Calculated properties

SrZnO2 (Pnma) | r2SCAN+rVV10 | shear modulus: 55 GPa | Young's modulus: 141 GPa
Rb2SbBrCl4 (Cm) | a fit to the RPA's screening (on r2SCAN's bands) | inverse range of the screening: 1.22 Å⁻¹
paraelectric hexagonal MnScO3 | r2SCAN+U | theoretical band gap: 0.99 eV
Rb2MnBr6 (Fm-3m) | r2SCAN with spin-orbit coupling in second variation | orbital moment of the most magnetic atom in r2SCAN: 0.043 μB
Na2MgIn2S5 (R3m) | r2SCAN+rVV10 | volume: 20.3 Å³ per atom
CsVN2 (C2/c) | r2SCAN+rVV10 | density: 3.98 g/cm³ | energy above competing phases: 166 meV/atom | cohesive energy: 4.69 eV/atom
K2C3O4F6 (Cm) | the Bethe-Salpeter equation (on r2SCAN's bands) | binding energy of the lowest singlet exciton by the Bethe-Salpeter equation: 3.604 eV | height of the first bright exciton above the lowest singlet: 1699 meV | separation of the lowest singlet from the first that isn't dark: 1699 meV | total oscillator strength of the first bright exciton: 0.23 per nm³ | best-polarised oscillator strength of the first bright exciton: 0.7 per nm³ | height of the lowest singlet exciton above the lowest triplet: 1120.2 meV
WMnCo6 (P-6m2) | DFT (r2SCAN) | density: 10.70 g/cm³ | cohesive energy: 4.81 eV/atom | states at Fermi level: 0.72 per eV per atom